DFT results

tetragonal CaNiAlSi2 [I-4m2, no. 119]
functional: DFT-r2SCAN
mean Bader basin volume (Ca): 12.8 Å³
mean Bader basin volume (Ni): 15.8 Å³
mean Bader basin volume (Al): 6.6 Å³
mean Bader basin volume (Si): 23.4 Å³

PbCrPuO6 [P-31c]
functional: r²SCAN+U
mean Bader basin volume (Pb): 21.6 Å³
mean Bader basin volume (Cr): 7.6 Å³
mean Bader basin volume (Pu): 13.4 Å³
mean Bader basin volume (O): 14.6 Å³

monoclinic BaSr4Ca8 [C2/m, no. 12]
functional: DFT-r2SCAN
mean Bader basin volume (Ba): 45.0 Å³
mean Bader basin volume (Sr): 35.1 Å³
mean Bader basin volume (Ca): 56.0 Å³

orthorhombic cadmium hafnate [Pnma, no. 62]
functional: DFT-r2SCAN
mean Bader basin volume (Cd): 14.2 Å³
mean Bader basin volume (Hf): 9.8 Å³
mean Bader basin volume (O): 12.7 Å³

tetragonal TiPd4Zn2In [P4/mmm, no. 123]
functional: DFT-r2SCAN
mean Bader basin volume (Ti): 9.9 Å³
mean Bader basin volume (Pd): 18.1 Å³
mean Bader basin volume (Zn): 12.3 Å³
mean Bader basin volume (In): 14.8 Å³

Ag2Al [Pnma]
functional: DFT-r2SCAN
mean Bader basin volume (Ag): 18.8 Å³
mean Bader basin volume (Al): 11.7 Å³

orthorhombic stannous metaphosphate [Pbca, no. 61]
functional: r²SCAN+rVV10
mean Bader basin volume (Sn): 25.9 Å³
mean Bader basin volume (P): 2.9 Å³
mean Bader basin volume (O): 16.8 Å³

monoclinic C6H8CuIN2 [P2_1/c, no. 14]
functional: r²SCAN+rVV10
mean Bader basin volume (N): 12.7 Å³
mean Bader basin volume (H): 5.7 Å³
mean Bader basin volume (Cu): 14.0 Å³
mean Bader basin volume (C): 10.1 Å³
mean Bader basin volume (I): 46.4 Å³

monoclinic Mn3Fe(PO4)4 [Cm, no. 8]
functional: r²SCAN+U
mean Bader basin volume (Mn): 8.5 Å³
mean Bader basin volume (Fe): 7.9 Å³
mean Bader basin volume (P): 2.7 Å³
mean Bader basin volume (O): 14.4 Å³

hexagonal Ba3Pd2Ga4 [P-6m2, no. 187]
functional: DFT-r2SCAN
mean Bader basin volume (Ba): 29.1 Å³
mean Bader basin volume (Pd): 27.5 Å³
mean Bader basin volume (Ga): 27.3 Å³

orthorhombic Sr2Pt3Al9 [Cmcm, no. 63]
functional: DFT-r2SCAN
mean Bader basin volume (Sr): 17.0 Å³
mean Bader basin volume (Pt): 37.8 Å³
mean Bader basin volume (Al): 11.1 Å³

Sc4MgAu5 [P4/mmm]
functional: DFT-r2SCAN
mean Bader basin volume (Sc): 10.9 Å³
mean Bader basin volume (Mg): 6.1 Å³
mean Bader basin volume (Au): 28.2 Å³